DFT results

Crystal & Symmetry & Case & Theory & Result \\
\hline
CGe13Si2 & P3m1 & -1% biaxial strain in the (0001) plane & DFT-PBEsol & density of states within about 0.4 eV of the Fermi level 0.092 states/eV per atom; energy relative to the unstrained cell 2.612 meV/atom; mean in-plane stress, positive in tension -1.913 GPa \\
Pt9Pd3Sc2Mg2 & No. 8 & Cm-ordered, unlike-pair fraction 42% & DFT-r2SCAN & density of states within about 0.4 eV of the Fermi level 0.741 states/eV per atom; energy relative to the I4/mmm order 0.364 meV/atom \\
Zn4Sn4Te3Se5 & No. 35 & Cmm2-ordered, unlike-pair fraction 42% & rev-vdW-DF2 & density of states within about 0.4 eV of the Fermi level 0.137 states/eV per atom \\
GaNi2Fe & No. 225 & up-up-down-down antiferromagnetic order & DFT-r2SCAN & density of states within about 0.4 eV of the Fermi level 0.791 states/eV per atom; largest spin moment on one atom 3.056 μB; energy relative to the parallel start 113.5 meV per Fe atom \\
Ni4Pd3 & No. 44 & magnetic ordering: ferromagnetic & r2SCAN-L & density of states within about 0.4 eV of the Fermi level 1.283 states/eV per atom; spin polarisation near the Fermi level -67.00 %; largest spin moment on one atom 0.826 μB \\
Ni3CoMgO8 & No. 166 & under biaxial strain of +3% in the (11-20) plane & DFT-PBEsol & density of states within about 0.4 eV of the Fermi level 0.680 states/eV per atom; energy relative to the unstrained cell 11.60 meV/atom; mean in-plane stress, positive in tension 5.926 GPa \\
Pt3Ni5Ge3Si5 & Cm & at 9 GPa & r2SCAN+rVV10 & density of states within about 0.4 eV of the Fermi level 0.282 states/eV per atom \\
Sn2Ga6Cu3Ca3Si & No. 5 & external pressure of 3 GPa & DFT (LDA) & density of states within about 0.4 eV of the Fermi level 0.234 states/eV per atom \\